## monoclinic Al₇BN₈ [#8], substitutional Y impurity at the Al site, an ordered alloy, on the 4b site with 4 N neighbours at a mean 1.90 Å
r2SCAN results
nearest-neighbor Y-N distance (charge state +3): 2.14 Å
yttrium displacement from the lattice site in the +3 charge state: 0.34 Å
nearest-neighbor Y-N distance (charge state +2): 2.14 Å
yttrium displacement from the lattice site in the +2 charge state: 0.33 Å
nearest-neighbor Y-N distance (charge state 0): 2.13 Å
yttrium displacement from the lattice site in the 0 charge state: 0.08 Å